Compound & Symmetry & System & Functional & Remark & Result \\
\hline
N at a subsurface interstitial site of the Si-terminated C49-TiSi$_{2}$(021) surface & - & axes a < c < b, the most weakly bound atom of an adsorbed layer of 9.8 N atoms/nm² (8 per cell), with the others left on the surface, most stable site up to 2.37 Å deep & rev-vdW-DF2 & the real surface would probably be partly covered by its own adatoms; the layer reconstructs the surface, and other reconstructions may be lower; a whole plane shifted sideways, so it may depend on the slab's size & largest shift in a host atom's position caused by all nitrogen atoms in the cell 1.01 Å; E$_{strain}$ of the host lattice (whole cell, due to all N atoms) 5.24 eV \\
aqueous conversion of [Cd(C2HO4)(H2O)5]⁺ (octahedral, singlet, ligand bound by 1 carboxyl O, protonated at carboxyl O) to [Cd(C2HO4)(H2O)6]⁺ (pentagonal bipyramidal, singlet, ligand bound by 1 carboxyl O, protonated at carboxyl O) & - & balanced by liquid water; ligand, in any protonation state: oxalate & r2SCAN-D4/SMD//B3LYP-D4 with no outer waters & not checked against measurements & standard ΔG at 25 °C 5.9 kJ/mol \\
rearranged form of fluorinated α-Al2O3(1-102), with terminal F and bridging F, after adsorbing 4.9 HF per nm² & - & periodic surface cell, 1.22 nm² in area & r2SCAN+rVV10 & a rebuilt layer, which a real surface needn't reach & pre-modification mean Bader charge of surface F that becomes bonded to 1 added H -0.89 e; mean net atomic charge (Bader) after modification, surface F with 1 added H neighbours -0.81 e; mean F–Al back-bond length before modification, for back bonds that stay intact, surface F bonded to 1 of the added H 1.857 Å; avg. F-Al back bond length, modified surface, intact bonds, surface F with 1 added H 1.800 Å \\
(10$\bar{1}$4) surface of CoCl$_{2}$ with one extra CoCl$_{2}$ unit & - & reaction Co(CH3CN)* + 2 Cl* → CoCl2(CH3CN)(g) at the added Co atom (originally bonded to 4 Cl), periodic surface cell, 1.49 nm² in area & RPBE//r2SCAN+rVV10 & not checked against measurements; its electronic state is in doubt & desorption energy (E$_{des}$) of the etch product 0.49 eV \\
TiTaN$_{2}$ & I4$_{1}$/amd & added Nb atom, ordered alloy, Ti-site substitution by the kick-out mechanism & r2SCAN meta-GGA & - & net Bader charge of niobium 1.51 e; Nb magnetic moment 0 μB; relaxation volume ΔV$_{rel}$ 24.9 Å3; d$_{min}$(Nb-N) 2.19 Å; d$_{min}$(Nb-Ta) 2.79 Å \\
amorphous InZnO_x (In/Zn = 2/1) & - & interstitial H (charge +1) & r2SCAN meta-GGA & not checked against measurements; a learned potential made the glass; without the cell's charged background, about 0.2 eV higher per unit of positive charge; with the core hole its sign may differ; some sites aren't minima in HSE06; some sites include a lasting rearrangement of the glass & initial-state O 1s BE shift (avg. over non-OH O within 4 Å of the defect vs. same atoms without it, avg. of 32 sites) 0.06 eV; ΔBE(O 1s) (initial state, with defect minus without for the same atoms, mean over non-OH O at r ≤ 4 Å from the defect, min over 32 sites) -0.10 eV; ΔBE(O 1s) (initial state, with defect minus without for the same atoms, mean over non-OH O at r ≤ 4 Å from the defect, max over 32 sites) 0.16 eV \\
NH$_{2}$/NH-terminated β-Si$_{3}$N$_{4}$(0001) (6.0 NH$_{2}$/nm², 6.0 NH/nm²) & - & etch step (*N)2(*NH)SiBr + HCl(g) → (*N)2SiBrCl···*NH2 (HCl adding across the Si-N back bond (to *NH)), simulation box with 1.50 nm² in-plane area & HSE06-D3(BJ)//r2SCAN+rVV10 & not checked against measurements; other bonds change too & E$_{rxn}$ (product minus isolated reactants) -0.57 eV \\
fluorinated wurtzite ZnO(10$\bar{1}$0) with 11.9 F/nm² & - & ligand transfer F* + AlF(CH3)2 → CH3* + AlF2(CH3), which hands CH3 to a top Zn atom (originally bonded to 4 F and 1 O), periodic surface cell, 1.34 nm² in area & r2SCAN+rVV10 & not checked against measurements; the surface is metastable, as it has a lower form & energy of the most strongly bound state found relative to the separated reactants -2.79 eV; reaction energy from the deepest bound state found to the separated products 2.39 eV \\
reaction Cu(hfac)2* → Cu(hfac)* + hfac* on Al/Cu-terminated η2-CuAl(001) (axes b < c < a) & - & hfac: hexafluoroacetylacetonate & r2SCAN+rVV10//rev-vdW-DF2 & this method puts whole depositions too far uphill & reaction energy for separately adsorbed reactants and products -1.35 eV \\
uncoated hexagonal La$_{2}$O$_{3}$ (0001) & - & ordered monolayer of the thiol C4H10S (R-SH → RS* + H*, R = butyl, H* on a surface anion), Γ = 3.74 molecules nm⁻², 2/cell & optB88-vdW on rev-vdW-DF2 geometries & not checked against measurements; includes a rearrangement of the surface & monolayer formation energy per molecule from the uncoated substrate and the vapor (negative values favorable) -1.79 eV \\
amorphous SiO2 with 4.1 OH per nm² & - & C atom (in C7H18NSi, which has no bond to the surface; bonded to 2 H and 2 C; one of 2 alike) of reacted trimethyl(pyrrolidino)silane (turned into C7H18NSi (with H from the slab, with no bond to the surface)), coverage 0.69 per nm² & PBEsol ΔSCF on r2SCAN+rVV10 geometries & not checked against measurements; one small patch, and a learned potential made the glass; the surface is metastable, as it has a lower form; other products may be lower & core-level C 1s binding-energy shift (relative to C bonded to 2 H and 2 C in gaseous SiMe3(NC4H8)) 0.10 eV \\
amorphous In-Ga-Zn-O (In:Ga:Zn = 3:2:1) & - & Ga atom (bonded to 5 O; 3.81 Å from the defect) at an O vacancy holding one H (charge -1; as H on metal; the missing O was bonded to 2 In, 1 Ga and 1 Zn; nearest metals Zn at 1.8 Å, Ga at 2.0 Å, In at 2.2 Å, In at 2.6 Å and In at 3.3 Å) & LAK on r2SCAN geometries & such values missed their lab check; a learned potential made the glass; it may ionize in a larger cell; metals trap two of the electrons, and in HSE06 such forms are almost never as stable as charge +1; includes a lasting rearrangement of the glass & ⁷¹Ga QCC (C_Q) -18.1 MHz \\
amorphous In-Ga-Zn-O (In:Ga:Zn = 5:1:3) & - & O atom (bonded to 3 In and 1 Zn at 1.98 to 2.41 Å), quenched structure 5, no defects & r2SCAN with semicore states & such values missed their lab check; a learned potential made the glass & ¹⁷O QCC (C_Q) 2.54 MHz \\
thermal ALD of Ni2Al3 on Al-terminated Ni2Al3(10-11) from NiCp(NO), then AlI3, then H2 & - & doses: 10 Pa for 2 s then 100 Pa for 10 s then 100 Pa for 10 s, with 5 s purges & a mean-field microkinetic model on rev-vdW-DF2 (worse than guessing on published processes) & this model missed its lab check; growth from the precursor alone may be false; the model has no sink for the precursor's carbon, so any that stays limits growth; saturation is unsure, as dense layers rebuild the surface; no growth of Ni2Al3, with solid AlN favoured; that may be false, as this functional puts deposition too far uphill & net Al gain per ALD cycle at a substrate temperature of 100 °C 0.00 atoms/nm²; net Ni gain per ALD cycle at a substrate temperature of 100 °C 0.00 atoms/nm²; net Al gain per ALD cycle at a substrate temperature of 200 °C 0.00 atoms/nm²; net Ni gain per ALD cycle at a substrate temperature of 200 °C 0.00 atoms/nm² \\
pristine Pd(111) & - & Ga atom (in C2H5Ga; bonded to C, and to 3 Pd of the surface) of reacted GaEt3 (split into C2H5Ga (on Pd) and 2 × C2H5 (on Pd)), at a coverage of 0.95/nm² & r2SCAN ΔSCF on r2SCAN+rVV10 geometries & its lab check passed, but had no case like this; its calibration, in a metal, may not carry over; other products may be lower & BE(Ga 2p3/2) relative to the Fermi edge with single-line experimental calibration 1116.19 eV \\
dissociative attachment process e + Ti(GeH$_{3}$)Cl$_{3}$ → Cl + Ti(GeH$_{3}$)Cl$_{2}$⁻ in the gas phase & - & - & CCSD(T)//ωB97X-D3(BJ) & not checked against measurements; some of this molecule's thresholds have a large triples correction & reaction threshold energy from thermochemistry at 0 K 2.16 eV \\
bare Ru(0001) surface & - & band of the antisymmetric C-H stretch of CH2 bonded to C and Zn (mixed with the antisymmetric C-H stretch of CH3 bonded to C; one mode per cell) at the reacting site after the step ZnEt2 → ZnEt* + Et*, computational cell 1.0 nm² in area & rev-vdW-DF2 & the product may have lower forms & mean bond distance of the stretching bonds 1.104 Å \\
product complex (PC) of the gas-phase ligand-exchange reaction YCl$_{3}$ + Al(N(CH$_{3}$)$_{2}$)3 ⟶ Y(N(CH$_{3}$)$_{2}$)Cl$_{2}$ + Al(N(CH$_{3}$)$_{2}$)2Cl & - & singlet state & ωB97M-V//ωB97X-D3(BJ) & not checked against measurements & H − H(separated reactants) at 298 K -229.6 kJ/mol \\
o-HfO$_{2}$ & Pca2$_{1}$ & aluminum–nitrogen defect pair (AlHf–NO), charge +3, spin 1/2, on the O site with 3 Hf at a mean 2.10 Å, about C1 symmetry, nucleus: Hf with 7 O at 2.08 to 2.28 Å, 3.01 Å from the atom with the most spin & HSE06 hybrid DFT & the electron may be partly the host's own; the isotropic part lacks core polarization & principal component of A(¹⁷⁷Hf) with the smallest absolute value 4.79 MHz; principal component of A(¹⁷⁷Hf) with the second-largest magnitude 5.04 MHz; hafnium-177 hyperfine interaction tensor eigenvalue farthest from zero 7.60 MHz \\
the aqueous oxidation of the Si-Si bond of SiH(SiH3)2-SiH3 (a cluster model of silicon) by HO2⁻ & - & no further explicit waters, etchant at 1 mol/L, an alternative to the lowest path found, multistep oxidation & DLPNO-CCSD(T)/CBS//B3LYP-D4 plus ωB97M-V/SMD solvation & this method missed its lab check; rough, as a constrained structure stands in for a saddle; with so few waters the barrier may be far off & maximum Gibbs energy rise from the reactants or any minimum to a later transition state at 25 °C 32.2 kJ/mol \\
additional Ar atom in a-TaN & - & in one cell, at the most stable site, with nearby atoms N 2.54, Ta 2.62, N 2.71, Ta 2.77, N 2.79, N 2.80, Ta 2.85, N 2.91, Ta 3.34 Å away, without zero-point energy & PBEsol on rescaled r2SCAN geometries & not checked against measurements; a most stable site has a host atom moved to another place, and a lower one may have been missed; a learned potential made the glass & E$_{sol}$ at the most favorable site per atom, from gaseous Ar 3.16 eV \\
pristine AlN(10$\bar{1}$0) & - & ordered monolayer of the carboxylic acid C7H5F9O2 (R-COOH → RCOO* + H*, R = 1H,1H,2H,2H-perfluorohexyl, H* on a surface anion), Γ = 2.16 molecules nm⁻², 1/cell & rev-vdW-DF2 & this kind of calculation missed its lab check; such tilts were far too large & polar angle of the tail axis measured from the substrate normal 80 degrees \\
C2/m β-Ga$_{2}$O$_{3}$ with 1.67% Ti substitution on the Ga sublattice (6.3×10²⁰ dopants/cm³) & - & neutral dopants periodically arranged on sites with 6-fold oxygen coordination, undoped lattice constants from r2SCAN, SOC omitted & LAK on r2SCAN geometries & not checked against measurements; dopant states pin the Fermi level, so the carrier count is an estimate & Fermi energy measured from the bottom of the conduction band 0.161 eV \\
TiSi & Pnma & randomly distributed substitutional Ti on Si sites, 12.0 per 100 lattice sites, i.e. 24% of the Si sublattice, ferromagnetic initialization, static lattice, directionally averaged & LDA + Kubo-Greenwood on PBEsol geometries & may be somewhat high, as the method gives the perfect crystal a resistivity too; the host has few or slow carriers, so it may be off severalfold; the lattice partly rebuilt itself on relaxing; a cell changed shape, which a film might not allow; relaxed without spin & ρ$_{0}$↑ (↑ = spin parallel to the starting moments) 360 uOhm cm; spin-resolved residual resistivity for spin opposite to the starting magnetization 360 uOhm cm \\